Computed values

When Ruddlesden-Popper Sr2TiO4 (I4/mmm) (+4.5% shear strain between [110] and [001]) is calculated with hybrid DFT (HSE06), the calculated smallest direct gap is 3.652 eV, the energy relative to the unstrained cell is 6.406 meV/atom and the shear stress is 3.368 GPa.